Computed values

We ran PBE on HfTi2VS8 (P2/m) and found that its calculated bandgap is 0.00 eV.
When PtSi4 (No. 125) is calculated with PBE, the calculated bandgap is 0.00 eV.
We ran r2SCAN on AlNbO6Pb2 (No. 25) (in the unit cell of ScPb2NbO6) and found that its calculated bandgap is 2.49 eV.
We ran HSE06 on Cu2GaInO4 (No. 164) and found that its calculated bandgap is 1.83 eV.
When 4H-CSi (+2.4% uniaxial strain parallel to [1-100]) is calculated with GW (G0W0 from PBE), the calculated bandgap is 2.90 eV. Measurements on unstrained CSi (4H, P63mc) find a band gap of 3.1 eV (298 K).
We ran PBE on AlAs3In2 (No. 156) (remark: doubtful: the gap is so narrow that the bands may be crossed or inverted) and found that its calculated bandgap is 0.05 eV.
When IPZn2 (No. 166) is calculated with LDA, the calculated bandgap is 0.00 eV.
When α-quartz SiO2 (P3121) (at 5 GPa) is calculated with HSE06@PBE, the calculated bandgap is 7.89 eV. Experiment gives SiO2 (quartz, P3121) at ambient pressure a band gap of 9.0 eV (approximate).